{"formula": "slab model of the tetragonal HfO2 (101) surface (P42/nmc, free-standing, 6 cation layers)", "case": "indexed on a 3.6 × 3.6 × 5.2 Å cell, bare, doped with 1 Al for Hf and 1 F for O per 45 Å² cell, dopants in the second cation layer", "xc": "r²SCAN+rVV10", "remark": "this method missed its lab check; the doped film is only metastable; the doped film is only metastable with the dopants in the middle", "segregation energy from the film's middle (negative if favorable) [eV per Al]": -0.241}